Calculated properties

At the PBEsol level, Sb substituting for Te (site 3 of 6) in Cd4Hg3SeTe6 in P1 (1 in 12) shows a calculated energy separation between the highest filled and lowest empty states of 0.000 eV.